Simulation summary

When orthorhombic Al3B2As5 (Imm2) (lattice parameters set to Ga3B2As5 values) is calculated with HSEsol, the computed direct gap E_g,dir is 1.378 eV.
We ran HSE on orthorhombic ordered Sc0.5Ga0.5N (Pmn21) and found that its computed direct gap E_g,dir is 3.813 eV.
When trigonal Mo3SnS7Se (P3m1) is calculated with HSE12s, the computed direct gap E_g,dir is 1.023 eV.
When monoclinic Tl2GeSeTe (P21/m) is calculated with vdW-DF-cx, the computed direct gap E_g,dir is 0.635 eV.
We ran GGA-PBEsol on LiCdSb (F-43m) and found that its computed direct gap E_g,dir is 0.300 eV.
When LiMgAlO3 (Imm2) is calculated with ωB97X, the computed direct gap E_g,dir is 12.56 eV.
We ran r²SCAN on tetragonal Ca3AsFBr2 (P4/mmm) and found that its computed direct gap E_g,dir is 2.092 eV.
When NaLiSn2F6 (R3) is calculated with HISS+SOC (remark: doubtful), the computed direct gap E_g,dir is 5.517 eV, the directionally averaged hole effective mass (harmonic mean) is 2.503 m₀, the G_VRH is 5.91 GPa, the VRH Young's modulus is 16.08 GPa, the elastic tensor component C11 is 39.91 GPa and the elastic tensor component C12 is 24.11 GPa.